- NdNiSi2 (space group Cmcm), (111) face, treated as non-magnetic: DFT-r2SCAN surface energy 1.48 J/m2
- ScW2N4 (space group Pnnm), (100) face: DFT-r2SCAN surface energy 1.79 J/m2
- L12 Ni3Al, (110) face: DFT-r2SCAN surface energy 2.46 J/m2
- KAlP2 (space group C2221), (100) face: DFT-r2SCAN surface energy 0.24 J/m2
- Zr15WO9N16 (space group R3), (40-41) face: DFT-r2SCAN surface energy 1.29 J/m2
- La3CTe (space group Pm-3m), (210) face: r2SCAN+rVV10 surface energy 0.74 J/m2
- Mg4Sc5In3S16 (space group P1), (001) surface: r2SCAN+rVV10 surface energy 0.78 J/m2
- Ni3RhSe8 (space group R-3), (01-12) face: DFT-r2SCAN surface energy 0.52 J/m2